Computed values

SnGeO4 (P-421m), (100) surface, 9.3 Å film by LDA (remark: doubtful: it includes the strain energy of another functional's geometry) -> E$_{surf}$ 1.35 J/m²
tetragonal As$_2$Ga$_5$P$_3$(100) surface (I-4m2, No. 119), t$_{film}$ = 7.9 Å by r²SCAN -> IP 5.40 eV
tetragonal InPPt$_5$ (P4/mmm, No. 123), neutral P monovacancy, supercell size: 28 atoms by GGA-PBE (remark: doubtful) -> electronic DOS in a window of about ±0.4 eV centered on the Fermi energy 0.503 states/eV per atom
MoNbAs2 (P-3m1), (10-10) surface, 11.5 Å film by GGA-PBEsol -> work function φ 4.62 eV
LuScP2 (P4/mmm), (110) surface, 10.9 Å film by PET-MAD-S 1.6 (machine-learned potential) -> E$_{surf}$ 0.90 J/m²
In3Ga3P5Sb (Pm) by GGA-PBE -> mass per unit volume 4.592 g/cm3, mean nearest-neighbour distance 2.474 angstrom, lattice constant a 7.183 angstrom, length of lattice vector b 4.133 angstrom, unit-cell edge length c 10.11 angstrom, conventional unit-cell parameter β 90.56 °
PbCdTe2 (R3m) by PET-OMat-S+D3(BJ) (machine-learned potential) -> average volume per atom 37.6 Å³/atom
SnSiO4 (Cmmm), (010) surface, 9.7 Å film by LAK (remark: doubtful: it includes the strain energy of another functional's geometry) -> E$_{surf}$ 1.55 J/m²
rhombohedral BGaP$_2$ (R3m, No. 160), neutral P monovacancy (next to 3 B and 1 Ga), biaxially strained by +1% in the (0001) plane ({111} in cubic notation), cell of 28 atoms, elemental reference states by GGA-PBEsol (remark: doubtful: it includes the strain energy of another functional's geometry) -> formation enthalpy 3.18 eV
orthorhombic O$_4$ScTa (Cmmm, No. 65) by GGA-PBEsol -> average volume per atom 11.8 Å³/atom
rock-salt HfN(110) surface, t$_{film}$ = 8.0 Å by GGA-PBE (remark: doubtful) -> electronic DOS in a window of about ±0.2 eV centered on the Fermi energy 0.577 states/eV per atom
monoclinic NbO$_8$TaTiV (Cm, No. 8) by LDA -> mass per unit volume 5.621 g/cm3, mean nearest-neighbour distance 1.878 angstrom, lattice constant a 12.28 angstrom, length of lattice vector b 3.857 angstrom, unit-cell edge length c 6.544 angstrom, conventional unit-cell parameter β 107.3 °
trigonal GaInPSb(11-20) surface (P3m1, No. 156), t$_{film}$ = 6.4 Å by GGA-PBE -> mean nearest-neighbour distance 2.524 angstrom, slab thickness between the outermost nuclei 5.195 angstrom, shortest nearest-neighbor distance 2.374 angstrom
tetragonal LuN$_2$Ti (P4/mmm, No. 123), C replacing N (next to 2 Lu and 4 Ti), 1 in every 16 substituted by GGA-PBEsol -> lattice constant a 3.167 angstrom, unit-cell edge length c 4.457 angstrom, mean distance between the dopant and its 6 nearest neighbours 2.210 angstrom, relative variation of the volume per atom 0.510 %
monoclinic CdO$_3$Sn (C2/m, No. 12), N replacing O (next to 3 Cd and 1 Sn), 5.56% N substitution by LDA -> net spin magnetic moment per cell 1 μB, maximum local spin moment 0.686 μB
tetragonal PdTiZn$_2$(110) surface (P4/mmm, No. 123), t$_{film}$ = 8.5 Å by GGA-PBEsol -> calculated VBM–CBM gap 0.00 eV